DFT results

| formula | space group | case | theory | remark | result |
|---|---|---|---|---|---|
| Pd₂Ti | I4/mmm | Fe_Pd, on 1 of 18 sublattice sites | DFT (PBEsol) | - | density of states within about 0.4 eV of the Fermi level 0.731 states/eV per atom; spin polarisation near the Fermi level -10.91 %; net spin moment of the cell 2.277 μB; largest spin moment on one atom 2.339 μB |
| Ga₄Mg₇ | P-6m2 | - | r²SCAN+SOC | - | density of states within about 0.4 eV of the Fermi level 0.278 states/eV per atom |
| Rh₃Ge₂ | P-3m1 | Si_Ge, on 1 of 12 sublattice sites | HISS | doubtful | density of states within about 0.4 eV of the Fermi level 0.216 states/eV per atom |
| Ni₂MoTi₃ | P4/mmm | neutral Vac_Ti (next to 8 Ni and 6 Ti), 24-atom simulation cell | DFT-LDA | - | density of states within about 0.4 eV of the Fermi level 1.008 states/eV per atom |
| Ga₂Zn₄Ba₃ | C2/m | Al_Zn (next to 2 Ga and 1 Zn), on 1 of 12 sublattice sites | HSE06 hybrid DFT | - | density of states within about 0.4 eV of the Fermi level 0.631 states/eV per atom |
| rhombohedral CuLaO₃ | - | - | DFT (PBEsol) | - | density of states within about 0.4 eV of the Fermi level 0.263 states/eV per atom |
| La5Ag2Zn | I4/mcm | neutral La vacancy (14-fold site), 32-atom cell | DFT (PBEsol) | - | density of states within about 0.4 eV of the Fermi level 1.158 states/eV per atom |
| Hf4Ir3Cu | Pmm2 | neutral Ir vacancy (site 1 of 3), 32-atom cell | DFT (PBEsol) | - | density of states within about 0.4 eV of the Fermi level 0.659 states/eV per atom |
| Sc3AsTe2 | C2/c | - | TM | - | density of states within about 0.4 eV of the Fermi level 0.547 states/eV per atom |
| Pt3Cu4 | R3 | - | WC | - | density of states within about 0.4 eV of the Fermi level 0.716 states/eV per atom |
| famatinite-type Cu₃AsSe₄ | - | - | r2SCAN meta-GGA | - | density of states within about 0.4 eV of the Fermi level 0.345 states/eV per atom |
| Pt3Al | P4/mbm | Ca substituting for Pt (site 3 of 3), 1 in 24 | DFT-LDA | doubtful: a label or description may not fit the structure that was computed | density of states within about 0.4 eV of the Fermi level 0.473 states/eV per atom |
| Ti6Ta2Mo | P-3 | - | DFT (PBEsol) | - | density of states within about 0.4 eV of the Fermi level 1.214 states/eV per atom |
| Zr4Ga2BC | P2/m | - | DFT-LDA | - | density of states within about 0.4 eV of the Fermi level 0.503 states/eV per atom |
| IrTi₃O | I4/mcm | Sb_Ir, on 1 of 8 sublattice sites | PBEsol+U | - | density of states within about 0.4 eV of the Fermi level 0.739 states/eV per atom |
| NbSn3S8 | - | sheet | DFT (PBEsol) | - | density of states within about 0.4 eV of the Fermi level 0.213 states/eV per atom |